Computed values

With HSE, we obtain for orthorhombic TiLaO₃ (Pnma, #62) (remark: doubtful: the cell isn't fully relaxed) an electronic DOS in a window of about ±0.4 eV centered on the Fermi energy of 0.308 states/eV per atom.
With TPSS, we obtain for Pt2Ni5Al7 (P2/m) a calculated energy gap of 0.00 eV.
Calculations on Co₃Fe₂Mn₂ (Imm2, #44) with GGA-PBEsol (remark: doubtful) yield a bulk modulus B0 of 218 GPa.
With HSE, we obtain for Mo₉W₁₀Hf₂C₂₁ (P3, #143) (middle impurity pair) an electronic DOS in a window of about ±0.4 eV centered on the Fermi energy of 0.237 states/eV per atom.
With r²SCAN, we obtain for HgRhPd₃La (R3m, #160) a density of 11.37 g/cm³, a ⟨dNN⟩ of 2.839 Å, a unit-cell edge length a of 5.381 Å, a c lattice constant of 13.31 Å, a mean Pd–neighbor distance (6 nearest neighbors) of 2.696 Å and a mean Rh–neighbor distance (6 nearest neighbors) of 2.708 Å.
Calculations on the (100) facet of Cu₃NiPt₂ (C2/m, #12) (11.7-Å-thick slab) with r²SCAN yield a ⟨dNN⟩ of 2.522 Å, a separation of the film's two opposite outermost atomic planes of 10.30 Å and a shortest interatomic contact of 2.487 Å.
Calculations on V₂Se₃ (C2/m, #12) with r2SCAN+D3(BJ) yield a unit-cell edge length a of 13.00 Å, a lattice parameter b of 3.197 Å and a c lattice constant of 11.35 Å.
With MACE-MPA-0 (machine-learned potential), we obtain for the (110) facet of AlFeMnTi (F4̄3m, #216) (8.2-Å-thick slab) a surface energy of 2.21 J/m2.
Calculations on a cobalt substitutional on aluminum in K₂H₂AlOF₅ (Cmcm, #63) (1/4 substitution) with r2SCAN+rVV10 (remark: doubtful: it relaxed to a cell whose proportions differ from the given one's by over 8%) yield an energy of substitution of 6.85 eV.
With MVS, we obtain for a lead substitutional on aluminum in AlPd₂ScSr (I4̄m2, #119) (1/5 substitution) an electronic DOS in a window of about ±0.4 eV centered on the Fermi energy of 0.683 states/eV per atom.
Calculations on a (001)-oriented film of Co₂Mo (approximately 8 Å in thickness, {0001}-oriented in the parent hexagonal frame, aluminum in place of the outermost cobalt) with PBEsol+DMFT yield a calculated energy gap of 0.00 eV.
With GGA-PBEsol, we obtain for a titanium substitutional on tantalum (next to 8 Mo and 6 Ta) in Mo₅Ta₃ (I4mm, #107) (1/12 substitution) an energy of substitution of 0.05 eV.